Calculated properties

We ran r2SCAN+rVV10 on a free-standing (-111) film of 6 cation layers cut from monoclinic (P21/c) Hf0.5Zr0.5O2 (Hf and Zr in alternate planes, bare, doped with 1 Sr for Hf and 1 O vacancy per 44 Å² cell, dopants in the middle layers) (remark: not checked against measurements) and found that its average effective coordination number of Sr is 6.3, its mean Sr bond distance is 2.439 angstrom, its mean QTAIM charge of Sr is 1.60 e, its closest Sr-to-O-vacancy distance is 1.65 angstrom and its mean change in the vectors of bonds distant from the dopant sites is 0.05 angstrom.